DFT results

Calculations on rock-salt CsCl (space group Fm-3m) with DFT-PBEsol yield a mean electronic relative permittivity of 2.501, a long-wavelength refractive index (mean over directions) of 1.581 and a birefringence (extraordinary less ordinary index) of 0.000. In the lab, it shows a refractive index of 1.534 (rock-salt, at 589 nm, high-temperature phase). In the lab, CsCl (Pm-3m) shows an electronic permittivity of 2.62.
Calculations on chalcopyrite copper gallium ditelluride (space group I-42d, no. 122) with TPSS (remark: doubtful: it includes the strain energy of another functional's geometry) yield a formation energy of -0.22 eV/atom. Experiment gives it a formation enthalpy of -168.2 kJ/mol.
With r2SCAN+D3(BJ), we obtain for C8H18N4O6 (space group P21/c, no. 14) (at 1 GPa) (remark: doubtful) a hole mass (harmonic mean over directions) of 5.682 m_e.
Calculations on nickel(II) pyrovanadate (space group C2/c, no. 15) with hybrid DFT (HSE06) (remark: not the ground state) yield a largest spin moment on one atom of 1.714 μB.